Computed values

SnWS2TeSe (P3m1, #156)
functional: rVV10
volume per atom: 23.6 Å^3/atom